DFT results

Crystal & Symmetry & Case & Functional & Remark & Result & observed \\
\hline
SnC3O8 & C2, No. 5 & - & MACE-MPA-0 (machine-learned potential) & without LO-TO splitting & highest optical phonon frequency at Γ 1132 cm⁻¹ & - \\
Hg6S3SeTe2 & P3m1, No. 156 & - & PET-OMat-S (machine-learned potential) & without LO-TO splitting & highest optical phonon frequency at Γ 250 cm⁻¹ & - \\
3R-TaS2 & R3m & at 0.5 GPa & r2SCAN+D3(BJ) & - & softest optical mode frequency at q = 0 (negative if unstable) 234.1 cm⁻¹ & - \\
BiO2 & P4_2/mnm, No. 136 & at 2 GPa & PBEsol & - & N(E) within ~0.2 eV of EF 0.374 states/eV per atom & - \\
Cd2As3I & C2/c, No. 15 & (001) biaxial strain, ε = +3% & PBE & - & calculated smallest valence-to-conduction band gap at the same k-point 0.929 eV & - \\
alpha-SnO & P4/nmm & - & LDA & - & calculated smallest valence-to-conduction band gap at the same k-point 1.952 eV & smallest direct gap = 2.27 eV \\
Pb2HfTiO6 & Amm2, No. 38 & - & MACE-MPA-0 (machine-learned potential) & - & softest optical mode frequency at q = 0 (negative if unstable) 18.17 cm⁻¹ & - \\
B4N3P & P-6m2, No. 187 & - & PBE+D3(BJ) & doubtful: the gap is so narrow that the bands may be inverted & directional harmonic mean hole mass ⟨1/mh*⟩⁻¹ 0.061 m0 & - \\
Al3PAs2 & P3m1, No. 156 & (0001) biaxial strain, ε = -2.4% & PBE+D3(BJ) & - & average volume per atom 21 Å³ per atom & - \\
Ga4P2AsSb & P-42m, No. 111 & - & AM05 & - & E_f -0.3 eV per atom & - \\
Mg6LuSc & P-6m2, No. 187 & - & PBEsol & - & N(E) within ~0.2 eV of EF 0.870 states/eV per atom & - \\
Mg6SnAs & Amm2, No. 38 & - & rSCAN & - & calculated Eg 0.0 eV & - \\
IrPt2NiSi4 & Pm & +1.5% biaxial strain in the (100) plane & LDA & - & calculated Eg 0.0 eV & - \\
cubic ReO3 & Pm-3m, No. 221 & uniaxial [001] strain of -1% & r2SCAN & without LO-TO splitting & highest optical phonon frequency at Γ 731 cm⁻¹ & - \\
ScSb3Se2Te4 & - & 2D slab, uniaxial strain of +2.4% in the sheet plane, transverse to the shortest primitive vector & HSE06 & doubtful & electron affinity (EA) 4.0 eV & - \\
TiV2NbS8 & Cmm2 & - & PBEsol & - & E_f -1.0 eV per atom & - \\